Simulation summary

[RPBE] N at the bcc W Σ19(116)[1-10] STGB, segregant areal density 1.62 nm^-2 (remark: the same calculation in r2SCAN missed its lab check): segregation energy from its most stable site in bulk W (negative if bound) (most stable site) = -2.57 eV